Computed values

Crystal & Symmetry & Case & Theory & Displacement of Ru from the lattice site [Å] \\
\hline
bixbyite In2O3 & Ia-3 & Ru on In's site, S6-symmetric In site, charge +2, 3 unpaired electrons & r2SCAN meta-GGA & 0.00 \\